First-principles data

Co2N (Pbcn) by AM05 (remark: doubtful: it includes the strain energy of another functional's geometry) → energy relative to the Pnnm structure 6.38 meV/atom
GaS (P6_3/mmc), optimized from the NiAs prototype by RPA@r2SCAN (remark: doubtful: it includes the strain energy of another functional's geometry) → energy relative to the Pnnm structure 345.8 meV/atom
In2Se (P63/mmc) by SevenNet-0 (machine-learned potential) → energy relative to the Pnnm structure -13.59 meV/atom
PdSe2 (Fd-3m) by r2SCAN-L (remark: doubtful: it includes the strain energy of another functional's geometry) → energy relative to the Pnnm structure -20.00 meV/atom
CN (P-6m2) by TPSS (remark: doubtful: it includes the strain energy of another functional's geometry) → energy relative to the Pnnm structure 2831 meV/atom
LiO2 (P4_2/mnm) by RPA@r2SCAN → energy relative to the Pnnm structure 172.9 meV/atom